Computed values

Crystal, Space group, Functional, Density of states within about 0.2 eV of the Fermi energy [states/eV per atom], Mean magnitude of the group velocity on the Fermi surface [10⁵ m/s], ΔE relative to Pnma [meV/atom]
GeNi, "F4̄3m, No. 216", DFT (PBEsol), 0.525, 7.859, 683.5